Calculated properties

Calculations on Li4TaAs3 (Ibca) with hybrid DFT (HSE06) yield a calculated lowest direct bandgap of 1.48 eV and a bandgap calculated with spin–orbit coupling (SOC) of 1.46 eV.
Calculations on orthorhombic NaCa$_{2}$AgSb$_{2}$ (No. 26) with hybrid DFT (HSE06) yield a calculated lowest direct bandgap of 1.19 eV and a D$_{calc}$ of 4.69 g cm⁻³.
With hybrid DFT (HSE06), we obtain for monoclinic Ga$_{3}$AsS$_{3}$ (No. 7) a calculated lowest direct bandgap of 2.65 eV.
Calculations on Rb2PdP2 (Cmcm) with r2SCAN+rVV10 yield a calculated lowest direct bandgap of 1.29 eV.
With hybrid DFT (HSE06), we obtain for monoclinic SbIF$_{2}$ (No. 8) a calculated lowest direct bandgap of 3.54 eV.
With hybrid DFT (HSE06), we obtain for hexagonal K$_{4}$ZnPF$_{3}$ (No. 194) a calculated lowest direct bandgap of 2.09 eV.
Calculations on Ba2Ti3O8 (P4bm) with DFT (r2SCAN) yield a calculated lowest direct bandgap of 4.32 eV.
With hybrid DFT (HSE06), we obtain for monoclinic NaBiSe$_{2}$ (No. 15) a calculated lowest direct bandgap of 1.25 eV.
Calculations on orthorhombic GaOF (No. 62) with hybrid DFT (HSE06) yield a calculated lowest direct bandgap of 5.07 eV.
With hybrid DFT (HSE06), we obtain for cubic Pb$_{2}$BeTeO$_{6}$ (No. 225) a calculated lowest direct bandgap of 3.22 eV.
With hybrid DFT (HSE06), we obtain for orthorhombic LiCeNF$_{2}$ (No. 63) a calculated lowest direct bandgap of 2.65 eV.
With hybrid DFT (HSE06), we obtain for TlCrF4 (P4/mmm) a calculated lowest direct bandgap of 4.91 eV.
With r2SCAN+rVV10, we obtain for trigonal CsTlO (No. 156) a calculated lowest direct bandgap of 2.05 eV.
With hybrid DFT (HSE06), we obtain for cubic Na$_{3}$SeF (No. 221) a calculated lowest direct bandgap of 3.45 eV.
Calculations on orthorhombic BaGeN$_{2}$ (No. 64) with hybrid DFT (HSE06) yield a calculated lowest direct bandgap of 3.41 eV.
With hybrid DFT (HSE06), we obtain for monoclinic BiCr$_{3}$Se$_{6}$ (No. 12) a calculated lowest direct bandgap of 0.84 eV.